{"formula": "MgTi₃N", "sg": "Pm3̄m, no. 221", "xc": "linear response in r2SCAN", "electron-phonon mass enhancement parameter λ": 0.35}